crystal	system	functional	remark	distortion energy of the surface on adsorption [eV]	deformation energy of the adsorbate [eV]	interaction energy of the deformed adsorbate and surface [eV]	nonlocal correlation contribution to the adsorption energy (dispersion) [eV]
trimethyl(pyrrolidino)silane adsorbed on amorphous SiO2 with 4.1 F per nm²	coverage 0.69 per nm², intact	r²SCAN+rVV10	one small patch, and a learned potential made the glass; the surface is metastable, as it has a lower form	0.02	0.03	-0.73	-0.57